Calculated properties

Nb<sub>4</sub>C<sub>2</sub>SbP (P-6m2) by r2SCAN -> formation enthalpy -0.69 eV atom⁻¹
Na<sub>3</sub>LiBe<sub>2</sub>F<sub>8</sub> (P2<sub>1</sub>/c) by r2SCAN -> formation enthalpy -3.27 eV atom⁻¹
MnHf<sub>3</sub>Se<sub>8</sub> (R-3m) by r2SCAN+rVV10 -> formation enthalpy -1.28 eV atom⁻¹
CdMoO2(PO4) (P21/c) by r2SCAN+U -> formation enthalpy -2.14 eV atom⁻¹